DFT results

LaScPt2Ge2 [P-3m1], (11-20) surface, 8.7 Å film by WC (remark: doubtful: it includes the strain energy of another functional's geometry) -> surface energy 1.66 J/m2